According to DFT (r2SCAN), the Zn₃(AsO₄)₂(011) surface (space group P2₁/c, monoclinic) has a semilocal electron affinity χ = E_vac − EC of 5.05 eV and a VBM depth below vacuum (semi-local functional) of 8.09 eV.

At the DFT (r2SCAN) level, Sr₃Ag₃In₈ (space group Immm, orthorhombic) shows a ΔHf of -0.42 eV per atom.

According to the study of adsorption in BEEF-vdW (on RPBE's structures), the (010) surface of Nb5Ge (space group Cmmm) has a BEEF-vdW error estimate for E_ads(H) of 0.06 eV.

According to DFT (r2SCAN), GdPdPb (space group P6̄2m, hexagonal) has a bulk modulus of 90 GPa.